First-principles data

According to LAK with a full core hole on r2SCAN geometries, an O atom (neighbours Ga at 1.78 Å (which has 4 O), In at 2.05 Å (5 O)) in a-InGaZnO (In:Ga:Zn = 4:2:3) (defect-free, quenched sample 4, 1 eV broadening, energy scale calibrated to ZnO's measured peak) (remark: such values missed their lab check; a learned potential made the glass) has an onset energy of the oxygen K-edge NEXAFS spectrum at the 0.25 Mb level of 530.96 eV, an O K-edge absorption centroid position in the 528–548 eV window of 538.22 eV, an O K-edge XANES peak energy (peak 1 of 4) of 533.6 eV, an O K-edge absorption peak energy (2nd of 4 peaks) of 536.9 eV, an energy position of peak 3 of 4 in the O K-edge absorption spectrum of 540.9 eV and a location of the 4th of 4 maxima in the O K-edge absorption cross-section of 545.0 eV. According to LAK with a full core hole on r2SCAN geometries, an O atom (neighbours Zn at 2.05 Å (which has 4 O), In at 2.13 Å (5 O), In at 2.13 Å (5 O), In at 2.14 Å (6 O); 2.67 Å from the defect) at an O vacancy (charge 0; the missing O was bonded to 3 In and 1 Zn; nearest metals Zn at 1.9 Å, In at 2.1 Å, In at 2.2 Å, In at 2.7 Å and Zn at 3.3 Å) in amorphous indium-zinc oxide (1:1 In:Zn) (1 eV broadening, energy scale calibrated to ZnO's measured peak) (remark: such values missed their lab check; a learned potential made the glass; the structure isn't a minimum in HSE06; it may ionize in a larger cell) has an onset energy of the oxygen K-edge NEXAFS spectrum at the 0.25 Mb level of 530.97 eV, an O K-edge absorption centroid position in the 528–548 eV window of 538.27 eV, an O K-edge XANES peak energy (peak 1 of 2) of 536.3 eV and an O K-edge absorption peak energy (2nd of 2 peaks) of 544.5 eV. At the r2SCAN with half a core hole level, an O atom (neighbours Ga at 1.85 Å (which has 4 O), Zn at 2.10 Å (4 O), In at 2.11 Å (5 O)) in a-InGaZnO (In:Ga:Zn = 1:3:2) (defect-free, quenched sample 2, 1 eV broadening, energy scale calibrated to ZnO's measured peak) (remark: such values missed their lab check; a learned potential made the glass) shows an onset energy of the oxygen K-edge NEXAFS spectrum at the 0.25 Mb level of 531.93 eV, an O K-edge absorption centroid position in the 528–548 eV window of 538.43 eV, an O K-edge XANES peak energy (peak 1 of 3) of 534.6 eV, an O K-edge absorption peak energy (2nd of 3 peaks) of 539.3 eV and an energy position of peak 3 of 3 in the O K-edge absorption spectrum of 542.1 eV. At the r2SCAN with half a core hole level, an O atom (neighbours Ga at 1.82 Å (which has 4 O), Zn at 1.99 Å (4 O), In at 2.09 Å (5 O)) in low-density a-InGaZnO4 model with ρ = 5.53 g·cm⁻³ (defect-free, quenched sample 3, 1 eV broadening, energy scale calibrated to ZnO's measured peak) (remark: such values missed their lab check; a learned potential made the glass) shows an onset energy of the oxygen K-edge NEXAFS spectrum at the 0.25 Mb level of 532.34 eV, an O K-edge absorption centroid position in the 528–548 eV window of 538.85 eV, an O K-edge XANES peak energy (peak 1 of 3) of 536.2 eV, an O K-edge absorption peak energy (2nd of 3 peaks) of 538.9 eV and an energy position of peak 3 of 3 in the O K-edge absorption spectrum of 544.1 eV. At the r2SCAN with half a core hole level, an O atom (neighbours Zn at 1.91 Å (which has 4 O), Zn at 2.03 Å (5 O), In at 2.16 Å (6 O), Zn at 2.28 Å (5 O)) in amorphous In-Ga-Zn oxide (In:Ga:Zn = 3:1:1) (defect-free, quenched sample 1, 1 eV broadening, energy scale calibrated to ZnO's measured peak) (remark: such values missed their lab check; a learned potential made the glass) shows an onset energy of the oxygen K-edge NEXAFS spectrum at the 0.25 Mb level of 531.77 eV, an O K-edge absorption centroid position in the 528–548 eV window of 538.56 eV, an O K-edge XANES peak energy (peak 1 of 5) of 534.3 eV, an O K-edge absorption peak energy (2nd of 5 peaks) of 537.6 eV, an energy position of peak 3 of 5 in the O K-edge absorption spectrum of 540.2 eV and a location of the 4th of 5 maxima in the O K-edge absorption cross-section of 542.3 eV. At the LAK with a full core hole on r2SCAN geometries level, an O atom (neighbours Ga at 1.87 Å (which has 4 O), In at 2.11 Å (5 O), In at 2.22 Å (5 O)) in a-InGaZnO (In:Ga:Zn = 10:1:1) (defect-free, quenched sample 1, 1 eV broadening, energy scale calibrated to ZnO's measured peak) (remark: such values missed their lab check; a learned potential made the glass) shows an onset energy of the oxygen K-edge NEXAFS spectrum at the 0.25 Mb level of 531.53 eV, an O K-edge absorption centroid position in the 528–548 eV window of 538.09 eV, an O K-edge XANES peak energy (peak 1 of 3) of 532.8 eV, an O K-edge absorption peak energy (2nd of 3 peaks) of 535.2 eV and an energy position of peak 3 of 3 in the O K-edge absorption spectrum of 540.3 eV. At the r2SCAN with half a core hole level, an O atom (neighbours Zn at 2.01 Å (which has 4 O), In at 2.14 Å (5 O), In at 2.21 Å (6 O), In at 2.23 Å (5 O)) in a-InGaZnO (In:Ga:Zn = 3:1:2) (defect-free, quenched sample 4, 1 eV broadening, energy scale calibrated to ZnO's measured peak) (remark: such values missed their lab check; a learned potential made the glass) shows an onset energy of the oxygen K-edge NEXAFS spectrum at the 0.25 Mb level of 531.24 eV, an O K-edge absorption centroid position in the 528–548 eV window of 538.26 eV, an O K-edge XANES peak energy (peak 1 of 3) of 532.9 eV, an O K-edge absorption peak energy (2nd of 3 peaks) of 537.1 eV and an energy position of peak 3 of 3 in the O K-edge absorption spectrum of 539.8 eV. According to r2SCAN with a full core hole, an O atom (neighbours Zn at 1.93 Å (which has 4 O), Zn at 1.96 Å (4 O), In at 2.09 Å (6 O)) in a-InGaZnO (In:Ga:Zn = 5:1:6) (defect-free, quenched sample 3, 1 eV broadening, energy scale calibrated to ZnO's measured peak) (remark: such values missed their lab check; a learned potential made the glass) has an onset energy of the oxygen K-edge NEXAFS spectrum at the 0.25 Mb level of 531.41 eV, an O K-edge absorption centroid position in the 528–548 eV window of 538.52 eV, an O K-edge XANES peak energy (peak 1 of 3) of 533.5 eV, an O K-edge absorption peak energy (2nd of 3 peaks) of 537.2 eV and an energy position of peak 3 of 3 in the O K-edge absorption spectrum of 540.8 eV. According to r2SCAN with half a core hole, an O atom (of a hydroxyl; neighbours Ga at 2.03 Å (which has 5 O), Ga at 2.05 Å (5 O), Zn at 2.22 Å (5 O); H at 0.981 Å; 0.98 Å from the defect) at interstitial H (charge +1; as a hydroxyl; nearest metals Ga at 2.4 Å, Ga at 2.4 Å, Zn at 2.4 Å, Ga at 2.7 Å and Zn at 2.9 Å) in a-InGaZnO (In:Ga:Zn = 1:2:1) (1 eV broadening, energy scale calibrated to ZnO's measured peak) (remark: such values missed their lab check; a learned potential made the glass) has an onset energy of the oxygen K-edge NEXAFS spectrum at the 0.25 Mb level of 533.64 eV, an O K-edge absorption centroid position in the 528–548 eV window of 540.40 eV, an O K-edge XANES peak energy (peak 1 of 3) of 535.3 eV, an O K-edge absorption peak energy (2nd of 3 peaks) of 539.1 eV and an energy position of peak 3 of 3 in the O K-edge absorption spectrum of 541.5 eV. At the r2SCAN with a full core hole level, an O atom (neighbours In at 2.16 Å (which has 6 O), In at 2.16 Å (6 O), In at 2.18 Å (5 O), In at 2.32 Å (6 O)) in amorphous In-Zn oxide (In:Zn = 1:3) (defect-free, quenched sample 1, 1 eV broadening, energy scale calibrated to ZnO's measured peak) (remark: such values missed their lab check; a learned potential made the glass) shows an onset energy of the oxygen K-edge NEXAFS spectrum at the 0.25 Mb level of 531.59 eV, an O K-edge absorption centroid position in the 528–548 eV window of 538.24 eV, an O K-edge XANES peak energy (peak 1 of 3) of 534.2 eV, an O K-edge absorption peak energy (2nd of 3 peaks) of 537.5 eV and an energy position of peak 3 of 3 in the O K-edge absorption spectrum of 545.1 eV. At the r2SCAN with half a core hole level, an O atom (neighbours In at 2.08 Å (which has 5 O), In at 2.08 Å (5 O), In at 2.13 Å (6 O)) in amorphous In-Ga oxide (In:Ga = 3:1) (defect-free, quenched sample 2, 1 eV broadening, energy scale calibrated to ZnO's measured peak) (remark: such values missed their lab check; a learned potential made the glass) shows an onset energy of the oxygen K-edge NEXAFS spectrum at the 0.25 Mb level of 531.11 eV, an O K-edge absorption centroid position in the 528–548 eV window of 538.43 eV, an O K-edge XANES peak energy (peak 1 of 3) of 533.2 eV, an O K-edge absorption peak energy (2nd of 3 peaks) of 539.4 eV and an energy position of peak 3 of 3 in the O K-edge absorption spectrum of 543.4 eV. According to r2SCAN with half a core hole, an O atom (neighbours In at 2.07 Å (which has 5 O), In at 2.11 Å (5 O), In at 2.18 Å (6 O)) in a-InGaZnO (In:Ga:Zn = 2:1:1) (defect-free, quenched sample 1, 1 eV broadening, energy scale calibrated to ZnO's measured peak) (remark: such values missed their lab check; a learned potential made the glass) has an onset energy of the oxygen K-edge NEXAFS spectrum at the 0.25 Mb level of 530.72 eV, an O K-edge absorption centroid position in the 528–548 eV window of 538.25 eV, an O K-edge XANES peak energy (peak 1 of 3) of 532.7 eV, an O K-edge absorption peak energy (2nd of 3 peaks) of 537.3 eV and an energy position of peak 3 of 3 in the O K-edge absorption spectrum of 539.5 eV.